Formula; Space group; System; Theory; Remark; Ionization potential (IP) [eV]
In3GaSe4; Cm; sheet, 2 layers; HISS+SOC; doubtful; 6.21
scandium sesquiselenide; Fddd; (010) surface, 5.4 Å film; DFT (PBEsol); -; 5.53
Ga₅As₄Sb; I-4; (100) surface, 13.6 Å film; DFT (PBEsol); -; 4.71
In₇GaSe₈; -; isolated sheet; DFT (PBEsol); doubtful; 5.95